formula & space group & case & functional & remark & calculated maximum gap around the Fermi energy [eV] & calculated ε(lowest unoccupied) − ε(highest occupied) [eV] \\
\hline
KMg4Sb3 & P4/mmm & - & HSE & - & 1.238 & 1.238 \\
LaAgCdP2 & P3m1 & neutral Cd vacancy, 45-atom cell & r²SCAN & - & 0.927 & 0.000 \\
rubidium ruthenium chloride RbRuCl₆ & R3̄m, No. 166 & - & N12 & - & 0.637 & 0.637 \\
At2 Mn1 & C2/m, No. 12 & neutral antisite manganese on the astatine sublattice (MnAt), 36-atom cell & B3PW91 & doubtful & 1.353 & 1.353 \\
Al1 In5 P1 Sb5 & P1, No. 1 & - & HSE & - & 0.367 & 0.367 \\